Simulation summary

| Compound | Case | Functional | Remark | Reaction enthalpy at 298 K [eV] |
|---|---|---|---|---|
| reaction MoBr4(g) + 1/2 Si2H6(g) → Mo(s) + SiBr4(g) + 3/2 H2(g) | - | ωB97M-V with measured sublimation enthalpies | this method missed its lab check | -3.37 |
| the reaction Ni(iPr-dad)2(g) + 2 SiH4(g) → NiSi2(s) + 8/3 CH3C(CH2)NH2(g) + 4/3 CH2CNH(g) + 8/3 C2H4(g) + 10/3 H2(g) | iPr-dad: 1,4-diisopropyl-1,4-diazabutadiene | ωB97M(2) with measured sublimation enthalpies and rev-vdW-DF2's formation energy of the solid | the same calculation in ωB97M-V missed its lab check | 3.18 |
| reaction 2 Rh(acac)(CO)2(g) + 5 Al(CH3)3(g) → Rh2Al5(s) + 2 CH3CCC(CH3)O(g) + 13/2 C2H2(g) + 6 CO(g) + 17 H2(g) | acac: acetylacetonate | CCSD(T) with measured sublimation enthalpies and rev-vdW-DF2's formation energy of the solid | - | 20.47 |
| reaction Ru(CO)4(g) + 2 [Al(CH3)2Cl]2(g) → RuAl2(s) + 2 Al(CH3)Cl2(g) + 4 CO(g) + 6 CH3(g) | - | CCSD(T) with measured sublimation enthalpies and rev-vdW-DF2's formation energy of the solid | - | 11.63 |
| the reaction 2 Ni(tmeda)Cl2(g) + SiHCl3(g) + 3 H2(g) → Ni2Si(s) + 2 tmeda(g) + 7 HCl(g) | tmeda: tetramethylethylenediamine | ωB97M(2) with measured sublimation enthalpies and rev-vdW-DF2's formation energy of the solid | the same calculation in ωB97M-V missed its lab check | 3.47 |
| reaction Sc(acac)3(g) + 3 [Al(N(CH3)2)3]2(g) → Al3Sc(s) + 3 Al(N(CH3)2)2(acac)(g) + 12 CH3NCH2(g) + 6 H2(g) | acac: acetylacetonate | ωB97M-V with measured sublimation enthalpies and rev-vdW-DF2's formation energy of the solid | this method missed its lab check | 21.61 |
| the reaction Ti(CH3CH(CH3)O)4(g) + 5 AlH3(N(CH3)3)(g) → TiAl(s) + 4 AlH2(CH3CH(CH3)O)(g) + 5 N(CH3)3(g) + 7/2 H2(g) | - | ωB97M-V with measured sublimation enthalpies and rev-vdW-DF2's formation energy of the solid | this method missed its lab check | 3.27 |
| the reaction Ir(acac)(CO)2(g) → Ir(s) + 3/2 C2H4(g) + 4 CO(g) + 1/2 H2(g) | acac: acetylacetonate | ωB97M(2) with measured sublimation enthalpies | the same calculation in ωB97M-V missed its lab check | 3.81 |
| the reaction MoBr4(g) + 4 SiH4(g) → MoSi2(s) + 2 SiBr2(g) + 8 H2(g) | - | ωB97M(2) with measured sublimation enthalpies and rev-vdW-DF2's formation energy of the solid | the same calculation in ωB97M-V missed its lab check | -1.73 |
| the reaction Ru(C6H6)(chd)(g) + 1/3 Si3H8(g) → RuSi(s) + 2 C6H6(g) + 7/3 H2(g) | chd: 1,3-cyclohexadiene | ωB97M-V with measured sublimation enthalpies and rev-vdW-DF2's formation energy of the solid | this method missed its lab check | -2.89 |
| the reaction Ti(CH3)Cl3(g) + 2 SiH3CH3(g) → TiSi2(s) + 3 CH4(g) + 3 HCl(g) | - | ωB97M(2) with measured sublimation enthalpies and rev-vdW-DF2's formation energy of the solid | the same calculation in ωB97M-V missed its lab check | -0.06 |
| reaction 1/2 [RuF5]2(g) + 5/2 HCHO(g) → Ru(s) + 5/2 CO(g) + 5 HF(g) | - | ωB97M(2) with measured sublimation enthalpies | the same calculation in ωB97M-V missed its lab check | -4.51 |
| reaction Co(CH2CHCH2)(CO)3(g) + Si2H6(g) → CoSi2(s) + 1/2 C2H4(g) + C2H2(g) + 3 CO(g) + 7/2 H2(g) | - | ωB97M-V with measured sublimation enthalpies and rev-vdW-DF2's formation energy of the solid | this method missed its lab check | 0.23 |
| reaction Nb(CH₃O)₅(g) + 2/3 Si₃H₈(g) → NbSi₂(s) + 5 CO(g) + 61/6 H₂(g) | - | ωB97M(2) with measured sublimation enthalpies and rev-vdW-DF2's formation energy of the solid | the same calculation in ωB97M-V missed its lab check | 5.55 |
| reaction 3 MoCl4(g) + SiCl4(g) + 8 H2(g) → Mo3Si(s) + 16 HCl(g) | - | ωB97M-V with measured sublimation enthalpies and rev-vdW-DF2's formation energy of the solid | this method missed its lab check | 0.05 |
| reaction Rh(CH2CHCHCH2)Cp(g) + 19/2 O2(g) → Rh(s) + 9 CO2(g) + 9/2 H2(g) + H2O(g) | - | ωB97M-V with measured sublimation enthalpies | this method missed its lab check | -41.19 |
| reaction 3 Rh(CH2CHCH2)3(g) + 4 SiH3N(CH3)2(g) → Rh3Si4(s) + 9 CH3CHCH2(g) + 4 CH3NCH2(g) + 7/2 H2(g) | - | ωB97M-V with measured sublimation enthalpies and rev-vdW-DF2's formation energy of the solid | this method missed its lab check | -7.42 |
| the reaction 2 Ru(CO)5(g) + 6 SiH2I2(g) → Ru2Si3(s) + 3 SiI4(g) + 10 CO(g) + 6 H2(g) | - | CCSD(T) with measured sublimation enthalpies and rev-vdW-DF2's formation energy of the solid | - | -0.11 |
| reaction Al(CH3)3(g) + RuO4(g) + 9/2 H2(g) → RuAl(s) + C2H6(g) + CH4(g) + 4 H2O(g) | - | ωB97M(2) with measured sublimation enthalpies and rev-vdW-DF2's formation energy of the solid | the same calculation in ωB97M-V missed its lab check | -9.60 |
| reaction TaI5(g) + 2 SiHCl3(g) + 9/2 H2(g) → TaSi2(s) + 6 HCl(g) + 5 HI(g) | - | ωB97M(2) with measured sublimation enthalpies and rev-vdW-DF2's formation energy of the solid | the same calculation in ωB97M-V missed its lab check | 6.31 |
| the reaction WOCl4(g) + 5/2 Si2H6(g) → WSi2(s) + 2 SiCl2(g) + SiO(g) + 15/2 H2(g) | - | ωB97M-V with measured sublimation enthalpies and rev-vdW-DF2's formation energy of the solid | this method missed its lab check | -0.64 |
| the reaction 2 Co(CO)4(g) + 1/2 Si2Cl6(g) + 3/2 H2(g) → Co2Si(s) + 8 CO(g) + 3 HCl(g) | - | ωB97M-V with measured sublimation enthalpies and rev-vdW-DF2's formation energy of the solid | this method missed its lab check | 0.87 |
| reaction Ni(iPr-amd)2(g) → Ni(s) + 2 CH3CH(CH3)NCHCH3(g) + 2 CH3CN(g) + C2H4(g) + H2(g) | iPr-amd: N,N'-diisopropylacetamidinate | ωB97M-V with measured sublimation enthalpies | this method missed its lab check | 2.45 |
| reaction Ir(acac)(CO)2(g) + AlH(CH3)2(g) → IrAl(s) + CH3C(O)CHCCH2(g) + 1/3 CH3CCH(g) + 3 CO(g) + 10/3 H2(g) | acac: acetylacetonate | ωB97M-V with measured sublimation enthalpies and rev-vdW-DF2's formation energy of the solid | this method missed its lab check | 2.54 |
| the reaction RhF6(g) + 5/2 SiH2Cl2(g) → RhSi(s) + 3/2 SiF4(g) + 5 HCl(g) | - | ωB97M(2) with measured sublimation enthalpies and rev-vdW-DF2's formation energy of the solid | the same calculation in ωB97M-V missed its lab check | -15.62 |
| the reaction Cu(hfac)(vtms)(g) + 3 [Al(CH3)2Cl]2(g) → CuAl2(s) + Al(hfac)(CH3)2(g) + 3 Al(CH3)Cl2(g) + vtms(g) + 7/3 CH3CCH(g) + 35/6 H2(g) | hfac: hexafluoroacetylacetonate, vtms: vinyltrimethylsilane, SiC5H12 | ωB97M-V with measured sublimation enthalpies and rev-vdW-DF2's formation energy of the solid | this method missed its lab check | 8.43 |
| reaction Ti(N(CH3)2)2Cl2(g) + 11/6 [AlCl3]2(g) + 9/2 H2(g) → Al3Ti(s) + 2/3 AlCl3(g) + 2 CH3NCH2(g) + 11 HCl(g) | - | ωB97M-V with measured sublimation enthalpies and rev-vdW-DF2's formation energy of the solid | this method missed its lab check | 15.34 |